Sc<sub>3</sub>PN in No. 63
functional: r²SCAN
distance to the convex hull: 46 meV/atom
cohesive energy of the solid: 5.60 eV/atom
density of states at the Fermi level: 0.50 per eV per atom
Sommerfeld constant without mass enhancement: 5.90 mJ/(mol K²)
crystallographic density D<sub>x</sub>: 3.80 g/cm3

rutile SnO2 in P42/mnm, Nb on Sn's site, in the growth that favours it most
functional: r2SCAN with HSE06 band edges
remark: further charges may be stable
defect formation energy ΔH<sub>D</sub>,q (q = +1, E<sub>F</sub> = E<sub>V</sub>): -2.60 eV
defect formation energy ΔH<sub>D</sub>,q (q = 0, E<sub>F</sub> = E<sub>V</sub>): 0.15 eV

La<sub>12</sub>Co<sub>6</sub>Au in No. 204
functional: r²SCAN
Curie–Weiss θ: 148 K

SrAu<sub>4</sub>Sn<sub>12</sub> in No. 204, Au-197 Mossbauer data
functional: r²SCAN
quadrupole splitting (QS) at the Au site: 0.84 mm/s
V<sub>zz</sub>(Au): 7.93 ×10²¹ V/m²
Au-site field-gradient asymmetry parameter: 0.00

La<sub>2</sub>N in No. 166
functional: r2SCAN+rVV10
mean Bader atomic volume of lanthanum: 31.4 Å^3
mean Bader atomic volume of nitrogen: 15.4 Å^3

Li<sub>2</sub>FeBr<sub>4</sub> in No. 65
functional: HSE06
largest magnitude of the magnetisation integrated over one Fe-centred atomic sphere: 3.64 μ_B

Ni2IrSe6 in C2/m, 193Ir Mössbauer spectrum
functional: r2SCAN+rVV10
quadrupole splitting (QS) at the Ir site: 1.74 mm/s
V<sub>zz</sub>(Ir): 11.2 ×10²¹ V/m²
Ir-site field-gradient asymmetry parameter: 0.17

FeCoGaAl in No. 119
functional: r²SCAN
magnon velocity (minimum): 45 km s⁻¹

FeCo5 in Cmmm
functional: r2SCAN with spin–orbit coupling
MCA constant: 0.29 MJ/m³
magnetic anisotropy energy (MAE): 0.020 meV per magnetic atom

Zr2Fe3Ir in R-3m
functional: r²SCAN
ħω of the lowest plasmon: 17.24 eV
energy width ΔE of the hyperbolic window: 0.00 eV

Sr<sub>2</sub>TcO<sub>4</sub> in No. 139
functional: r2SCAN with spin–orbit coupling
μ<sub>orb</sub> of Tc (spins ∥ [1 −1 0]): -0.035 μ_B
μ<sub>orb</sub> of Tc (spins ∥ [110]): -0.035 μ_B

BaSr<sub>2</sub>Mg<sub>2</sub> in No. 63
functional: r²SCAN
magnetic moment: 0.00 Bohr magnetons per atom